Calculated properties

Q: What does r2SCAN meta-GGA give for the (010) surface of BaZr2F10 (C2/c)?
A: The surface formation energy is 0.36 J m-2.

Task: estimate the r2SCAN meta-GGA result for the (111) face of PmCu (Cmcm).
Answer: surface formation energy 1.02 J m-2